Calculated properties

Within SevenNet-0 (machine-learned potential), intermetallic Fe7Ni (I4/mmm) is found to have a G_Hill of 49.32 GPa, an E_Hill of 127.8 GPa, a C11 of 221.9 GPa, a C12 of 7.66 GPa, a C13 of 92.16 GPa and a C33 of 116.8 GPa.